First-principles data

InAl2GaO6 (space group R3)
functional: DFT (PBEsol)
ΔH_mix relative to InGa3O6 (R3) and InAl3O6 (R3): -1.186 meV per atom